crystal  system  theory  remark  result
second transition state in the aqueous cleavage of the Zn-O bond of Zn(OH)(H2O)2-OZn(OH)(H2O)2 (a cluster model of an oxide of In, Ga, Zn or Sn, such as IGZO or ITO) by H2PO4⁻  3 further explicit waters, etchant at 1 mol/L, a path on which the metal first binds the new group; at this point: H transfer  ωB97M-V/SMD//B3LYP-D4  -  bond order (Wiberg) of the Zn–O linkage to the departing fragment 0.09; charge of the central Zn in Knizia's intrinsic atomic orbital scheme 1.55 e; q<sub>IAO</sub>(leaving O) -0.92 e
amorphous oxide with a metal composition of In:Ga:Zn = 3:1:1  O atom (bonded to 2 In and 1 Zn at 1.93 to 2.08 Å), defect-free quenched configuration #7  LAK on r2SCAN geometries  such values missed their lab check; a learned potential made the glass  ¹⁷O C_Q 4.20 MHz